DFT results

monoclinic O$_8$Si$_3$Te (space group C2) by PBE (remark: doubtful: it includes the strain energy of another functional's geometry) → formation energy per atom -2.24 eV per atom
BaAlBO3F2 (space group P-62c) by PBEsol → formation energy per atom -3.25 eV per atom
Y3TiN4 (space group Pm-3m) by PBE → formation energy per atom -1.56 eV per atom
Pr4CoGa12 (space group Im-3m) by PBE → formation energy per atom -0.54 eV per atom